{"compound": "trigonal Hf3S3Te2Se", "space_group": "P31m", "system": "uniaxially strained by +1% along [11-20]", "method": "PBE+D3(BJ)", "remark": "doubtful", "density of states within about 0.2 eV of the Fermi level [states/eV per atom]": 0.084}
{"compound": "TaSn2Se6", "space_group": "P-3m1", "system": "+3% biaxial strain in the (0001) plane, other dimensions held", "method": "PBE+D3(BJ)", "density of states within about 0.2 eV of the Fermi level [states/eV per atom]": 0.308, "energy relative to the unstrained cell [meV/atom]": 18.44, "mean in-plane stress, positive in tension [GPa]": 3.811}
{"compound": "tetragonal BaSrRuO4", "space_group": "I4mm", "method": "DFT (PBEsol)", "density of states within about 0.2 eV of the Fermi level [states/eV per atom]": 0.524}
{"compound": "A15 Zr3Sn", "space_group": "Pm-3n", "method": "r2SCAN meta-GGA", "density of states within about 0.2 eV of the Fermi level [states/eV per atom]": 1.353}
{"compound": "trigonal NbWS2Te2", "space_group": "P3m1", "system": "uniaxially strained by -1.5% along [11-20]", "method": "rev-vdW-DF2", "density of states within about 0.2 eV of the Fermi level [states/eV per atom]": 0.662}
{"compound": "Sr2ZrNbO6", "space_group": "P4/mmm", "method": "r2SCAN meta-GGA", "density of states within about 0.2 eV of the Fermi level [states/eV per atom]": 0.234}
{"compound": "C15 NbCr2", "space_group": "Fd-3m", "system": "-2% (111) biaxial strain", "method": "r2SCAN meta-GGA", "density of states within about 0.2 eV of the Fermi level [states/eV per atom]": 0.895}
{"compound": "hexagonal MnTe", "space_group": "P6_3/mmc", "system": "sheared by +2.25% between the [11-20] and [0001] axes", "method": "DFT (PBE)", "remark": "doubtful", "density of states within about 0.2 eV of the Fermi level [states/eV per atom]": 0.207}